Calculated properties

bare (111) surface of cubic bixbyite Y2O3, surface Y atom (bonded to 5 O, and to Cl of the adsorbate; 1.1 Å below the adsorbate-free surface's top heavy atom) beside reacted MoO2Cl2 (split into ClMoO2 (on O and Y) and Cl (on Y)), θ = 0.52 nm⁻²; r2SCAN ΔSCF on r2SCAN+rVV10 geometries (remark: its lab check passed, but had no case like this; its calibration, in a metal, may not carry over; other products may be lower; less sure for a transition metal in a compound); Y 3d5/2 binding energy (referenced to the vacuum level of the adsorbate-free surface, calibrated to one measured line) 161.51 eV